Computed values

Q: What does r2SCAN ΔSCF on r2SCAN+rVV10 geometries give for a surface O atom (bonded to 2 Al, and to W of the adsorbate; 0.1 Å above the adsorbate-free surface's top heavy atom) beside intact adsorbed WF6 on bare amorphous Al2O3 (coverage 0.90 per nm²) (remark: its lab check passed, but had no case like this; one small patch, and a learned potential made the glass; partly dissociated, with a bond stretched by over 18%; at best metastable, as a reacted form is lower)?
A: The O 1s core-level binding energy (CLBE, from the surface's pre-adsorption vacuum level, aligned to one measured peak) is 538.00 eV, the O 1s core-level shift with respect to the substrate line is 1.12 eV, the initial-state contribution to the O 1s core-level shift relative to the substrate peak is 1.37 eV and the final-state component of the O 1s CLS (referenced to the substrate line) is -0.25 eV.

Task: estimate the r2SCAN ΔSCF on r2SCAN+rVV10 geometries result for a Si atom (bonded to N and 3 C) of intact adsorbed SiMe3(NH2) on clean (111) surface of copper (adsorbate coverage of 1.14 per nm²) (remark: not checked against measurements).
Answer: initial-state part of the Si 2p3/2 shift (relative to Si bonded to N and 3 C in gaseous SiMe3(NH2), after adding the adsorbate-free surface's work function) 1.71 eV

Task: estimate the DFT-PBEsol result for GaSb (F-43m) (in tension along [221], other stresses relaxed) (remark: not checked against measurements).
Answer: engineering tensile strain at peak stress 17.5 %

Q: What does DFT-r2SCAN give for polar orthorhombic (Pca21) HfO<sub>2</sub> with Sc on 6.25% of the cation sites and compensating vacancies on 1.56% of the O sites ((001) film biaxially strained by +3%, one Hf<sub>30</sub>Sc<sub>2</sub>O<sub>63</sub> SQS, P reversal in 32 f.u., lowest path found, path unconstrained) (remark: not checked against measurements; the path passes a structure below both polar states; its saddle is one of uniform reversal)?
A: The polarisation switching barrier is 8.4 meV per formula unit.

Task: estimate the DFT-r2SCAN result for an O atom (bonded to 2 Ga and 2 Zn; 3.27 Å from the defect) at an O vacancy with one H 2.1 Å away (charge -1; as H on metal; the missing O was bonded to 2 In, 1 Ga and 1 Zn; the metals nearest to the vacant site are In at 1.3 Å, In at 2.1 Å, Ga at 2.3 Å, Zn at 2.7 Å and Ga at 3.4 Å) in a-InGaZnO<sub>4</sub> model prepared by cooling at 3 K/ps (remark: such values missed their lab check; a learned potential made the glass; metals trap two of the electrons, and in HSE06 such forms are almost never as stable as charge +1).
Answer: oxygen-17 quadrupolar coupling C_Q 2.65 MHz and asymmetry parameter of the nuclear quadrupole interaction 0.64

Task: estimate the DFT-HSE06 result for a Ge substitutional on Ga paired with a Ga vacancy (Ge<sub>Ga</sub>–V<sub>Ga</sub>) in wurtzite gallium nitride (No. 186) (spin-polarized, total moment 1 μB at charge state -1 and 0 μB at charge state -2).
Answer: charge-state transition level (-/2-) referenced to the VBM 1.89 eV and charge-state transition level (-/2-) under the CBM 1.32 eV

Q: What does DFT-HSE06 give for a La substitutional on Zr paired with an O vacancy (La<sub>Zr</sub>–V<sub>O</sub>) in HfZrO<sub>4</sub> (HZO) (No. 7) (O site, CN = 1 Hf + 2 Zr, ⟨d⟩ = 2.11 Å, M = 1 μB (q = 0) and 0 μB (q = -1))?
A: The mass-weighted structural difference ΔQ = (Σ m<sub>i</sub> ΔR_i²)^½ between charge states 0 and -1 is 2.13 amu^½ Å and the max. atomic displacement, 0/-1 is 0.13 angstrom.

Q: What does r2SCAN ΔSCF give for N on O's site next to Ti on In's site in bixbyite In2O3 (Ia-3) (charge +2, on the In site with 6 O at 2.13 to 2.23 Å, atom: O with 1 N at 1.51 Å, 1 Ti at 1.99 Å and 2 In at 2.46 to 2.48 Å, 1.5 Å from the defect) (remark: such values missed their lab check)?
A: The O 1s core-level binding energy shift from the defect-free crystal is 2.55 eV, the initial-state term of ΔE<sub>B</sub>(O 1s) (defective minus perfect crystal) is 2.59 eV and the core-hole screening component of the oxygen 1s XPS chemical shift vs. the defect-free crystal is -0.04 eV.